Calculated properties

Experimentally, the interface of GaAs with Lu2O3 has a conduction band offset of 2.1 eV (Lu2O3's edge is the higher, ALD film, internal photoemission). r2SCAN+rVV10 with HSE06 band edges gives Ia-3 Lu2O3(110) on F-43m GaAs(110) a valence band discontinuity ΔE_v (positive if higher in Lu2O3) of -1.99 eV and a conduction band discontinuity ΔE_c (positive if higher in Lu2O3) of 2.42 eV.
r2SCAN+rVV10 with HSE06 band edges predicts that the orthorhombic Sr2Si (001)/rock-salt KH (100) heterojunction, fit 2 has a valence band discontinuity ΔE_v (positive if higher in Sr2Si) of 3.83 eV and a conduction band discontinuity ΔE_c (positive if higher in Sr2Si) of 0.116 eV.
r2SCAN+rVV10 with HSE06 band edges gives the cubic GeTe (110)/cubic Ge (110) heterojunction, fit 2 a valence band discontinuity ΔE_v (positive if higher in GeTe) of 0.0986 eV and a conduction band discontinuity ΔE_c (positive if higher in GeTe) of -0.291 eV.
r2SCAN+rVV10 with HSE06 band edges predicts that the trigonal TiTe2 (0001)/tetragonal CuAlS2 (101) contact (remark: this method failed a lab check: a barrier's change between two metals on one substrate) has a φ_Bn of 2.05 eV and a φ_Bp of 1.08 eV.
r2SCAN+rVV10 gives 1L-MgI2/1L-ZrSe3 an interface binding energy of 11.8 meV/Å^2, an interlayer spacing of 3.80 angstrom and an interface dipole of -0.0406 eV.
HSE06 + spin-orbit coupling predicts that the In0.1875Al0.125Ga0.6875As/Al0.3125Ga0.6875As0.8125P0.1875 heterojunction grown on GaAs(001) has a conduction band discontinuity ΔE_c (positive if higher in Al0.3125Ga0.6875As0.8125P0.1875) of 0.383 eV, a valence band discontinuity ΔE_v (positive if higher in In0.1875Al0.125Ga0.6875As) of 0.252 eV, a calculated energy gap of In0.1875Al0.125Ga0.6875As of 1.23 eV and a calculated energy gap of Al0.3125Ga0.6875As0.8125P0.1875 of 1.86 eV.
r2SCAN+rVV10 with HSE06 band edges gives the C40 NbGe2 (0001)/orthorhombic RuGa2 (001) contact, fit 2 (remark: this method failed a lab check: a barrier's change between two metals on one substrate) a φ_Bn of 0.541 eV and a φ_Bp of 0.0479 eV.
r2SCAN+rVV10 gives trigonal La2O2S (0001) with a rhombohedral Bi (0001) overlayer (remark: this method failed a lab check: work of separation) a separation work of 0.348 J/m^2.
HSE06 with r2SCAN's spin-orbit shift gives 1L-In2Se3-tet/1L-WS2 a calculated energy gap of WS2 of 2.04 eV and a calculated energy gap of In2Se3-tet of 1.50 eV.
r2SCAN+rVV10 predicts that rhombohedral Bi (0001) with a 413 MAX phase AlTi4N3 (0001) overlayer has a separation work of 1.78 J/m^2, a closest atomic contact across the interface of 2.73 angstrom and a contact potential difference V_CPD of 0.781 eV.
r2SCAN+rVV10 predicts that P63/mmc La(0001) on Fm-3m PbSe(111) (remark: this method failed a lab check: work of separation) has a separation work of 2.12 J/m^2.
r2SCAN+rVV10 with HSE06 band edges predicts that the rhombohedral NaInS2 (10-14)/orthorhombic MoO3 (100) heterojunction has a valence band discontinuity ΔE_v (positive if higher in NaInS2) of 2.66 eV and a conduction band discontinuity ΔE_c (positive if higher in NaInS2) of 2.26 eV.
r2SCAN with HSE06 band edges gives In/BAs (001) (remark: this method failed a lab check: a barrier's change between two contacts on one III–V crystal; this method failed a lab check: a barrier's change between two nitrides or other such compounds on Si or Ge) a φ_Bn of 1.31 eV and a φ_Bp of 0.449 eV.
r2SCAN+rVV10 with HSE06 band edges gives I4/mmm RbAgO(100) on I-42d CuGaSe2(103) a valence band discontinuity ΔE_v (positive if higher in RbAgO) of -0.668 eV and a conduction band discontinuity ΔE_c (positive if higher in RbAgO) of 0.849 eV.
r2SCAN+rVV10 predicts that TiO2 (100) (P42/mnm) with a cubic CaO (100) overlayer has a separation work of 0.387 J/m^2, a closest atomic contact across the interface of 2.56 angstrom and an interface dipole of -1.04 eV.
r2SCAN+rVV10 with HSE06 band edges predicts that the tetragonal Cu2CdGeSe4 (001)/orthorhombic PdS2 (001) heterojunction has a valence band discontinuity ΔE_v (positive if higher in Cu2CdGeSe4) of 0.0405 eV and a conduction band discontinuity ΔE_c (positive if higher in Cu2CdGeSe4) of -0.0375 eV.
r2SCAN+rVV10 predicts that the (10-10) surface of LaGaBi2 (P6/mmm) has a surface formation energy of 0.97 J/m^2.
r2SCAN+rVV10 gives W (110) bonded to ThO2 (110) (remark: this method failed a lab check: a work of adhesion's change between two substrates) an ideal work of separation (W_sep) of 1.59 J/m^2, an adhesion work (no more than twice the surface energy of the metal) of 1.59 J/m^2 and a Young–Dupré contact angle of 126 deg.
derived from HSE06 and from an estimate of the branch point (r2SCAN) predicts that Ca5Ga2As6 (Pbam) has a shifted charge neutrality level (CNL) above the VBM of 0.166 eV.
r2SCAN+rVV10 predicts that P-3m1 CaMg2As2(0001) on R-3m GeSb2Te4(0001) has a separation work of 0.479 J/m^2, a closest atomic contact across the interface of 2.97 angstrom and an interface dipole of -0.484 eV.
r2SCAN+rVV10 predicts that rhombohedral RbTbSe2 (10-14) with an orthorhombic Ca2SiO4 (010) overlayer, fit 2 has a separation work of 0.916 J/m^2, a closest atomic contact across the interface of 2.17 angstrom and an interface dipole of -0.893 eV.
r2SCAN+rVV10 gives trigonal Pr2O2S (01-11) with an orthorhombic AlInN2 (100) [wurtzite (11-20)] overlayer a separation work of 1.68 J/m^2, a closest atomic contact across the interface of 1.81 angstrom and an interface dipole of 1.30 eV.
r2SCAN+rVV10 predicts that Pt (111) bonded to LiF (001) has an interfacial separation of 2.90 angstrom.
HSE06 + spin-orbit coupling gives the Al0.625Ga0.375As0.4375P0.5625/GaP1−xSbx (x = 0.3125) heterojunction grown on AlAs(001) a conduction band discontinuity ΔE_c (positive if higher in GaP0.6875Sb0.3125) of 0.272 eV, a valence band discontinuity ΔE_v (positive if higher in Al0.625Ga0.375As0.4375P0.5625) of -0.687 eV, a calculated energy gap of Al0.625Ga0.375As0.4375P0.5625 of 1.84 eV and a calculated energy gap of GaP0.6875Sb0.3125 of 1.43 eV.